Q: What does r2SCAN molecular dynamics give for one impact of a neutral 50 eV Ar atom on fluorinated monoclinic HfO2(-111), with 18.3 F per nm², after adding 6.1 HF per nm² (at normal incidence onto a 0 K slab, aimed 0.1 Å from the highest Hf, flight line 1.11 Å from F (height 1.6 Å above the top) and 1.72 Å from F (height 1.2 Å above the top)) (remark: not checked against measurements; one trajectory, not a mean)?
A: The off-normal exit angle of the reflected Ar projectile is 25 degrees, the deflection angle of the reflected Ar from its incoming direction is 155 degrees, the exit angle of the HF ejected from the front (from the normal, the lower of its 2 distinct values) is 41 degrees and the exit angle of the HF ejected from the front (from the normal, the higher of its 2 distinct values) is 83 degrees.